Nb(110)/δ-MoN-type MoN(10−10) by r2SCAN+rVV10 (remark: this method failed its lab check) → work of separation 4.18 J/m², work of adhesion (at most twice the metal's surface energy) 4.18 J/m², contact angle 47 degrees
ZnTe(110) covered by cubic CdS(110) by r2SCAN+rVV10 → valence offset (film less substrate) -1.21 eV
hexagonal Si3N4(0001) on a NiBr2(0001) substrate by r2SCAN+rVV10 → work of separation 0.31 J/m², shortest distance across 3.27 Å, interface dipole 0.54 eV
ScNi5/Si(001) stack by r2SCAN with HSE06 band edges (remark: this method failed its lab check) → electron barrier 0.27 eV, hole barrier 0.85 eV
VP(10-10) on a hexagonal MoTe2(0001) substrate by r2SCAN+rVV10 (remark: this method failed a lab check: work of separation) → work of separation 0.39 J/m²
Te(10-10) on an InGaSb2(001) [zincblende (100)] substrate by r2SCAN+rVV10 → work of separation 0.60 J/m², shortest distance across 2.83 Å, interface dipole 0.43 eV
I-42d ZnGeAs2(101) on I-42d ZnSiAs2(101), fit 2 by r2SCAN+rVV10 → work of separation 1.81 J/m², shortest distance across 2.35 Å, interface dipole -0.01 eV
PbS(110) covered by Lu2Sn2O7(110) by r2SCAN+rVV10 with HSE06 band edges → valence offset (film less substrate) -2.60 eV